{"compound": "WMn2", "space_group": "C2/m, monoclinic", "method": "SevenNet-l3i5 (machine-learned potential)", "volume [Å³ per atom]": 12.6}
{"compound": "MoSc2C2", "space_group": "C2/c, monoclinic", "method": "MACE-MPA-0 (machine-learned potential)", "volume [Å³ per atom]": 13.8}
{"compound": "Sr4Sb2O", "space_group": "I4mm, tetragonal", "method": "TM", "remark": "doubtful", "volume [Å³ per atom]": 30.2}
{"compound": "FeVNb", "space_group": "Imma, orthorhombic", "system": "biaxial ε∥ = +1.2%, (010) plane", "method": "PET-OMat-S (machine-learned potential)", "volume [Å³ per atom]": 14.3}